Computed values

We ran r2SCAN+rVV10 on BaAl2O4 (barium monoaluminate) in P6322, No. 182 and found that its E_form is -3.4 eV per atom. In experiments on BaAl2O4 (hexagonal, P63), the formation enthalpy is -2324.2 kJ/mol (298 K).
When Pt4Al3Ge in R3 is calculated with r2SCAN, the E_form is -0.9 eV per atom.